Calculated properties

formula, symmetry, system, theory, remark, result
SiC4, R3m, "B substituting for C (site 8 of 8), 1 in 32", GGA-PBEsol, doubtful: it includes the strain energy of another functional's geometry, substitution energy E_sub 2.13 eV
VTaNbC3, P3m1, "neutral Ta-on-Nb antisite, 24-atom cell", r²SCAN, -, density of states within about 0.4 eV of the Fermi energy 0.379 states/eV per atom
(10-10)-oriented ordered Sc₀.₅Ga₀.₅N surface, R-3m, thickness t = 4.5 Å, SevenNet-0 (machine-learned potential), -, surface energy σ 1.64 J m-2
TaGe2, -, "(0001) film, about 9 Å thick, with As for the outermost Ge", r²SCAN, -, density of states within about 0.2 eV of the Fermi energy 0.382 states/eV per atom
Sc₃Al₂InN₆, Cm, -, vdW-DF2, -, E_f -1.43 eV atom⁻¹
(11-20)-oriented CuZn surface, R-3m, thickness t = 6.6 Å, GGA-PBEsol, -, density of states within about 0.2 eV of the Fermi energy 0.379 states/eV per atom
InSe (indium(II) selenide), R3m, "2D slab, 1-layer slab", optB88-vdW, doubtful: it includes the strain energy of another functional's geometry, E_f -0.43 eV atom⁻¹
MoSi₄C₅, R3m, "N incorporated on the C sublattice (NC) (site 1 of 5), N doping level: 20%", r²SCAN, "doubtful: the average over energy may be far from the value at the Fermi level itself, and can even change the other way", density of states within about 0.4 eV of the Fermi energy 0.178 states/eV per atom
ScGa₂AlO₆, Cm, -, r2SCAN+D3(BJ)-ATM, -, volume per atom 10.7 Å³/atom
Pd2SiGe, Pmc21, "(010) surface, 18.5 Å film", GGA-PBEsol, -, density of states within about 0.2 eV of the Fermi energy 0.387 states/eV per atom
Au3CuSn4, C2/m, -, PET-OMAD-S (machine-learned potential), without LO-TO splitting, highest Γ-point phonon frequency 204 cm^-1
TiNbSi4, Amm2, "(010) surface, 5.3 Å film", GGA-PBE, -, density of states within about 0.2 eV of the Fermi energy 0.684 states/eV per atom